Simulation summary

Formula & Space group & Method & Remark & Result \\
\hline
Pt$_{3}$Li$_{2}$ & No. 164 & r²SCAN & - & density 14.16 g/cm³; mean distance to the nearest neighbour 2.604 Å; lattice constant a 2.698 Å; lattice constant c 11.14 Å; mean distance from the Li site to its 12 nearest neighbours 2.664 Å \\
CdMoN$_{2}$ & No. 194 & r²SCAN & without LO-TO splitting & highest zone-center phonon 674 cm-1 \\